OFR2 predicts that RuNi4Al5 (space group P4/mmm) (-0.75% uniaxial strain along [001]) has a calculated band-gap energy of 0.00 eV.

mBEEF predicts that La2PdCuO6 (space group R-3, rhombohedral) (+3% (0001) biaxial strain) has a calculated band-gap energy of 0.00 eV.

HSE06 predicts that anti-Ruddlesden–Popper Ca4Bi2O (sheared by +1.2% between the [001] and [100] axes) has a calculated band-gap energy of 1.48 eV.

PBEsol+DMFT gives Sn2CrTe2F2 (space group P-4m2) (+4.5% biaxial strain in the (001) plane, other dimensions held) (remark: not the ground state) a calculated band-gap energy of 0.00 eV.

HISS predicts that CdHg3S4 (space group P-43m, cubic) (in the MgHg3S4 lattice) has a calculated band-gap energy of 1.29 eV.

r2SCAN gives Be3Hg2Zn3S8 (space group P3m1) a calculated band-gap energy of 1.44 eV.

DD-r2SCANH predicts that Be2Zn3S5 (space group R3m, rhombohedral) (at a pressure of 10 GPa) has a calculated band-gap energy of 3.96 eV.

HSE06 predicts that Hg6S2SeTe3 (space group Pmmm, orthorhombic) has a calculated band-gap energy of 0.00 eV.

HSE06 predicts that Ta5VCo10 (space group Immm) (-1.5% biaxial strain in the (001) plane) has a calculated band-gap energy of 0.00 eV.

r2SCAN gives Ag2CuAlSe4 (space group I-4, tetragonal) (under uniaxial strain of +3.6% in the [001] direction) a calculated band-gap energy of 0.00 eV.

HSE06 gives BaGdFe4O7 (space group I-4, tetragonal) a calculated band-gap energy of 0.00 eV.

HSE06 gives Au4AlGa (space group Pmc2_1, orthorhombic) a calculated band-gap energy of 0.00 eV.

HSE06+D3(BJ) predicts that C24H20ClNO2Se2 (space group P-1, triclinic) has a calculated band-gap energy of 1.51 eV.

r2SCAN predicts that PtS2 (space group R-3m, rhombohedral) (at a pressure of 2 GPa) has a calculated band-gap energy of 1.28 eV. When PtS2 (P-3m1) at ambient pressure is measured, the band gap is 0.95 eV (layer-type structure).

LDA predicts that C24H20Si (space group P-42_1c, tetragonal) (-1% (110) biaxial strain) (remark: doubtful: the cell may not be fully relaxed) has a calculated band-gap energy of 3.96 eV.

PBEsol+DMFT predicts that HfZrIr2Co2Cd2 (space group P-4m2, tetragonal) has a calculated band-gap energy of 0.00 eV.

LDA predicts that Ta3ZnN (space group Cmcm) has a calculated band-gap energy of 0.00 eV.

RS-DDH predicts that C16H10ZnN4O2 (space group P-1, triclinic) (under uniaxial strain of +1.2% in the [100] direction) has a calculated band-gap energy of 4.61 eV.

HSE06 predicts that BaGe2 (space group P-3m1, trigonal) has a calculated band-gap energy of 0.00 eV. As measured, BaGe2 (orthorhombic, Pnma) has a band gap of 1.0 eV.

PBEsol predicts that WCo6Al5 (space group Cmmm, orthorhombic) (AFM, alternating (001) planes) has a calculated band-gap energy of 0.00 eV.

GW (G₀W₀@r2SCAN) predicts that orthorhombic SrSnO3 (space group Pnma, orthorhombic) (sheared by +3.6% between the [001] and [010] axes) has a calculated band-gap energy of 3.93 eV. As measured, unstrained SrSnO3 (orthorhombic perovskite, Pnma) has a band gap of 4.27 eV (indirect).

r2SCAN50 gives TlCu3Se2 (space group C2/m, monoclinic) (-1.5% (001) biaxial strain) (remark: doubtful) a calculated band-gap energy of 3.20 eV.

HSE06 gives Cs2BaSrTe2F2 (space group P4mm, tetragonal) (at a pressure of 1.5 GPa) a calculated band-gap energy of 1.89 eV.

PBEsol predicts that Zr5Ni4Al (space group P4/m) (+1.6% uniaxial strain along [110]) has a calculated band-gap energy of 0.00 eV.